DFT results

Calculations on the (010) surface of WMo3 (Immm) (8.9 Å film) with LDA (remark: doubtful: it includes the strain energy of another functional's geometry) yield a surface energy of 3.32 J/m2.